DFT results

MACE-MPA-0 (machine-learned potential) gives Ba6Ni5O15 [R32, No. 155] (P = 6 GPa) a V/N of 14 Å^3/atom.
r²SCAN+D3(BJ) predicts that Sn3Se4Te2 [P3m1, No. 156] (P = 3 GPa) has a unit-cell parameter a of 3.872 angstrom, a c lattice constant of 18.13 angstrom, a ρ of 6.540 g/cm³, an average nearest-neighbor distance of 2.782 angstrom and a mean distance d_avg of the 6 nearest atoms from the Sn site of 2.875 angstrom.
DFT (LDA) predicts that PuBi [Fm-3m, No. 225] has an incompressibility of 62 GPa. When it is measured, the bulk modulus is 61 GPa (NaCl type).
DFT (r2SCAN) gives Mg2C [Fm-3m] (-2% uniaxial strain along [111]) a strain energy of 2.787 meV atom⁻¹ and a σ (uniaxial, tension positive) of -3.443 GPa.
hybrid DFT (HSE06) gives Cs2CdF4 [I4/mmm, No. 139] a V/N of 22 Å^3/atom.
hybrid DFT (HSE06) predicts that Mo2Ru7Co [P3m1, No. 156] has an electronic DOS in a window of about ±0.2 eV centered on the Fermi energy of 0.676 states/eV per atom, a spin polarization near the Fermi level of -0.38 % and a highest spin magnetic moment among all atomic sites of 2.141 μ_B.
DFT (r2SCAN) predicts that UPS [I4/mmm, No. 139] (remark: doubtful: it includes the strain energy of another functional's geometry) has a formation energy of -1.4 eV per atom.
DFT (LDA) predicts that W [Im-3m] (-0.5% uniaxial strain along [110]) has an electronic DOS in a window of about ±0.2 eV centered on the Fermi energy of 0.466 states/eV per atom, a Fermi velocity averaged over the Fermi surface of 8.341 10⁵ m/s, a strain energy of 0.508 meV atom⁻¹ and a σ (uniaxial, tension positive) of -2.010 GPa.
MACE-MPA-0 (machine-learned potential) gives CoMoAs2 [P6_3/mmc, No. 194] a c44 of 126.3 GPa, a Poisson's ratio from the Hill-averaged bulk and shear moduli of 0.289, a longitudinal sound speed in the polycrystalline material of 5.967 km/s, a transverse sound velocity vt of the polycrystalline aggregate of 3.252 km/s and a Debye characteristic temperature from elastic data of 437.0 K.
DFT (LDA) gives Mg2Sc6O [Fm-3m, No. 225] (P = 6 GPa) a V/N of 18 Å^3/atom.
DFT-PBEsol gives AgCu2GaS4 [Pmn21] a formation energy of -0.3 eV per atom.
r²SCAN+D3(BJ) gives PtN2O2 [R-3m, No. 166] (+1.2% strain applied along the [1-100] axis) a V/N of 14 Å^3/atom.
HSE06+D3 predicts that C5H5FIN [P21/m] (at 1.5 GPa) has a largest C–ligand distance in the first coordination shell of 1.367 angstrom and a ΔV/V0 of -11.98 %.
DFT (r2SCAN) predicts that TaRh [Pmma, No. 51] has a unit-cell parameter a of 13.70 angstrom, a cell parameter along the b axis of 2.848 angstrom, a c lattice constant of 4.807 angstrom, a ρ of 15.08 g/cm³, an average nearest-neighbor distance of 2.746 angstrom and a closest interatomic contact involving rhodium of 2.731 angstrom.
DFT (r2SCAN) gives Pt3AuZn4 [P4/mmm, No. 123] a V/N of 15 Å^3/atom.
DD-r²SCANH predicts that K5LiSbAs [R3m] has a theoretical band gap Eg of 1.5 eV.
hybrid DFT (HSE06) predicts that CuAgCdGeSe2Te2 [P1, No. 1] (-2% strain applied along the [010] axis) has a theoretical band gap Eg of 0.7 eV.
DD-RSH-CAM predicts that SnZnSSe [P3m1, No. 156] ((0001) biaxial strain, ε = +3%) has a theoretical band gap Eg of 1.3 eV.
DFT (r2SCAN) predicts that Ba3Zn2O5 [Immm, No. 71] (remark: doubtful) has a hole effective mass (harmonic mean over directions) of 1.820 m_e.
DFT-PBEsol predicts that Ti2WPt3 [P3m1, No. 156] (P = 12 GPa) has a magnetic moment per atom of 0.1 μ_B/atom.
r²SCAN+SOC gives KPrS2 [R-3m, No. 166] ((0001) biaxial strain, ε = +0.8%) a magnetic moment per atom of 0.5 μ_B/atom.
r²SCAN+D3(BJ) gives SbAs3Se6 [P2_1/m, No. 11] an electron effective mass of 0.24 m_e.
OFR2 gives Ta2TiSi2C5 [P3m1, No. 156] (ordered, space group P3m1, 30% unlike pairs) (remark: doubtful: it includes the strain energy of another functional's geometry) an E_rel (reference: P3m1 ordering, 20% unlike pairs) of 18.32 meV atom⁻¹.
OFR2 gives Zr3Ir2RhIn3 [P-62m] an electronic DOS in a window of about ±0.2 eV centered on the Fermi energy of 0.546 states/eV per atom.
hybrid DFT (HSE06) predicts that Fe7Co2Al3 [Immm, No. 71] (ordered, space group Immm, 67% unlike pairs) has an electronic DOS in a window of about ±0.4 eV centered on the Fermi energy of 0.353 states/eV per atom, a spin polarization near the Fermi level of -35.58 % and a highest spin magnetic moment among all atomic sites of 2.946 μ_B.
MEAM (force field) predicts that Fe3CoNi8 [Cmmm, No. 65] ((001) biaxial strain, ε = +1%) has a strain energy of 2.058 meV atom⁻¹ and a mean in-plane stress σ∥ (positive = tensile) of 2.892 GPa.
PBE0-1/3 predicts that BaPd2S4 [P2_1/m, No. 11] ((001) biaxial strain, ε = +0.8%) has a theoretical minimum direct band gap of 3.416 eV.
HSE06+D3(BJ) gives C2H9N4S4P [Cc, No. 9] a theoretical minimum direct band gap of 3.976 eV and a hole effective mass (harmonic mean over directions) of 2.195 m_e.
DFT (r2SCAN) predicts that Y2PbSi [Amm2, No. 38] has an electronic DOS in a window of about ±0.2 eV centered on the Fermi energy of 0.483 states/eV per atom, a Fermi velocity averaged over the Fermi surface of 4.867 10⁵ m/s, a VRH shear modulus G of 44.63 GPa, a Young's modulus E in the Hill approximation of 111.5 GPa, a Poisson's ratio from the Hill-averaged bulk and shear moduli of 0.249 and a longitudinal sound speed in the polycrystalline material of 4.447 km/s.
MACE-MPA-0 (machine-learned potential) gives Pt5Ni7 [C222] a VRH shear modulus G of 81.91 GPa, a Young's modulus E in the Hill approximation of 218.5 GPa, a ΔE relative to P2 of 16.89 meV atom⁻¹, a Poisson's ratio from the Hill-averaged bulk and shear moduli of 0.334, a longitudinal sound speed in the polycrystalline material of 4.750 km/s and a transverse sound velocity vt of the polycrystalline aggregate of 2.373 km/s.
MACE-MPA-0 (machine-learned potential) predicts that AlGaTa2O8 [Cm, No. 8] (remark: without LO-TO splitting) has a highest optical phonon frequency at Γ of 880 cm⁻¹.
OFR2 predicts that SrBiF6 [R-3m, No. 166] (P = 8 GPa) has an electronic DOS in a window of about ±0.2 eV centered on the Fermi energy of 0.319 states/eV per atom.